Ba24CrO40Sn7 in #82, (112) surface / r2SCAN meta-GGA / surface energy per unit area 0.6 J/m2
EuH in #225 / r2SCAN meta-GGA / largest site-resolved magnetic moment 6.85 μB / μ_0M_s 2.58 T / magnitude of the spin polarization at the Fermi level 58 % / energy of the lowest non-ferromagnetic order relative to the ferromagnetic state 44 meV per magnetic atom
Bi5Nb4O18Rb in #8, (010) surface / band alignment in G0W0 (on r²SCAN's bands) (remark: from the mean of two faces 2.8 eV apart) / G0W0 ionization potential of the most stable surface 6.47 eV / electron affinity from one-shot GW 2.21 eV
Te2TlY in #166 / r²SCAN+rVV10 / ρ_calc 6.68 g/cm³ / formation energy with respect to competing phases -53 meV/atom / cohesive energy (E_coh) 4.17 eV per atom; vs measured: density = 6.49 g/cm³ (α-NaFeO2 type, X-ray density)
PtIn32As7P24 in Cmm2, (111) surface / r²SCAN+rVV10 / surface energy per unit area 0.8 J/m2
indium titanate (In2TiO5) in #62 / r²SCAN+rVV10 / elongation ratio of the Wulff shape 1.03 / flatness of the equilibrium crystal shape 1.15 / area fraction of the dominant facet family in the Wulff shape 46 % / weighted surface energy γ̄ (Wulff shape) 1.247 J/m2 / formation energy at a particle size of 5 nm -2.338 eV per atom / particle sphericity from the Wulff construction 0.87
double perovskite strontium magnesium tungstate in #87 / r²SCAN+rVV10 / separation between the STH level and the top of the valence band 1.80 eV / hole self-trapping energy 0.537 eV
cubic PbTiO3 in Pm-3m, neutral O vacancy, O-rich / r2SCAN meta-GGA / energy of formation 4.3 eV
Cu2P7 in C2/m, Sb on P's site / the study of a defect (r²SCAN, against HSE06's band edges) / formation energy of the defect with the Fermi level at mid-gap, under growth conditions that favour it 0.32 eV
Ba12NiO28Ru3 in #1 / r2SCAN meta-GGA / shear modulus 31 GPa / Young's modulus of elasticity 80 GPa
BiAl2Se4 in P4/nnc / r²SCAN+rVV10 / cell volume per atom 27 Å^3/atom
Bi3In5Se12 in Ia-3d / r²SCAN+rVV10 / formation energy -0.5 eV per atom
GeSi3Ti2 in #59, dilute Mo dopant / r2SCAN meta-GGA / enthalpy of solution of Mo substituting for Ti -0.18 eV / solution energy of Mo on the Ti site at saturation 1.13 eV / volume change per Mo atom substituting for Ti -1.3 Å3
LiAlO2 in Pna21, elements: metals / r2SCAN meta-GGA / lowest E_f (antisite pair) 2.57 eV
Sc4Bi3Te in Cmmm, interstitial He / r2SCAN meta-GGA / binding energy of a single interstitial He atom -1.83 eV / ΔV on adding one He atom 10.9 Å3 / change in total magnetic moment of the cell on adding one He atom 0.00 μB
BiGaLaSb in #20, (131) surface / RPBE / DFT (RPBE) adsorption energy for H* -0.32 eV